Calculated properties

polar orthorhombic (Pca21) ZrO2 with Lu on 6.25% of the cation sites and compensating vacancies on 1.56% of the O sites, (001) film at -2% biaxial strain, one quasi-random Zr30Lu2O63 cell; r2SCAN (remark: not checked against measurements); one third of the trace of the static dielectric tensor at fixed strain: 24.0; ε_⊥ (static, normal to the film plane, fixed strain): 27.5; average high-frequency dielectric constant ε_∞: 4.97; static relative permittivity ε_r along the long axis a at constant strain: 20.2; clamped static relative permittivity along b: 24.3; ε_c at fixed strain (static, polar axis): 27.5
tetragonal (P42/nmc) ZrO2 with Gd on 6.25% of the cation sites and compensating vacancies on 1.56% of the O sites, clamped to the polar phase's (111) plane at 0% biaxial strain, in its own lowest orientation, one quasi-random Zr30Gd2O63 cell; LDA (remark: the same calculation in r2SCAN+rVV10 missed its lab check); one third of the trace of the static dielectric tensor at fixed strain: 37.0; zero-frequency out-of-plane permittivity, strain-clamped, with the fourfold axis roughly 55° from the film normal: 34.5; lowest principal clamped static permittivity ε^S: 23.1; intermediate principal static dielectric constant at constant strain: 42.2; highest principal static relative permittivity at constant strain: 45.6
monoclinic ZrO2, space group P21/c, with Lu on 6.25% and Ta on 6.25% of cation sites, stress-free, one quasi-random Zr28Lu2Ta2O64 cell; LDA; one third of the trace of the static dielectric tensor at fixed strain: 19.7; lowest principal clamped static permittivity ε^S: 15.9; intermediate principal static dielectric constant at constant strain: 20.6; highest principal static relative permittivity at constant strain: 22.5
a (101) superlattice of rutile TiO2 and SiO2, 2 and 2 cation planes in turn, stress-free, space group P21/c, the ideal rutile cell's axes, single domain at 0 K and fixed strain; r²SCAN+rVV10 with PBEsol's Born charges and ε∞ (remark: this method missed its lab check; undoped rutile TiO2 comes out much too soft); mean static dielectric constant ε_0: 31.1; cross-plane static dielectric constant κ: 23.9; zero-frequency relative permittivity along a: 30.0; b-axis static dielectric constant: 41.2; c-axis static κ: 22.0
perovskite compound PbTiO3, (001) film at +2% biaxial strain, space group Amm2, pseudocubic axes a ≤ b, single domain at 0 K and fixed strain; PBEsol (remark: the same calculation in r2SCAN+rVV10 missed its lab check; the cell is polar, so this may be a frozen ferroelectric's response); mean static dielectric constant ε_0: 161; through-thickness static relative permittivity: 121; zero-frequency relative permittivity along a: 182; b-axis static dielectric constant: 182; c-axis static κ: 121
m-phase ZrO2 with P21/c symmetry, clamped to the polar phase's (101) plane at +2% biaxial strain, in its own lowest orientation; LDA (remark: not checked against measurements); one third of the trace of the static dielectric tensor at fixed strain: 20.0; static permittivity normal to the film (at fixed strain, with its long axis at about 45° to the film's normal, its twofold axis in the film's plane and the normal within its obtuse angle): 21.6; average high-frequency dielectric constant ε_∞: 5.46; lowest principal clamped static permittivity ε^S: 18.1; intermediate principal static dielectric constant at constant strain: 19.6; highest principal static relative permittivity at constant strain: 22.4
scandium-doped TiO2 anatase (4 Sc in place of titanium and 2 vacant oxygen sites in 8 formula units), lowest arrangement found, stress-free, space group C2/m, the ideal anatase cell's axes a ≤ b, single domain at 0 K and fixed strain; LDA (remark: the same calculation in r2SCAN+rVV10 missed its lab check; the anatase cell is partly reconstructed); mean static dielectric constant ε_0: 15.4; zero-frequency relative permittivity along a: 13.2; b-axis static dielectric constant: 15.9; c-axis static κ: 17.1
monoclinic P21/c HfO2 doped with 6.25% Si on the cation sites, clamped to the polar phase's (001) plane at +1% biaxial strain, in its own lowest orientation, one quasi-random Hf30Si2O64 cell; r²SCAN+rVV10 (remark: not checked against measurements); one third of the trace of the static dielectric tensor at fixed strain: 17.4; low-frequency clamped dielectric constant normal to the film, long and twofold axes in-plane: 19.6; average high-frequency dielectric constant ε_∞: 4.49; lowest principal clamped static permittivity ε^S: 14.9; intermediate principal static dielectric constant at constant strain: 17.4; highest principal static relative permittivity at constant strain: 19.8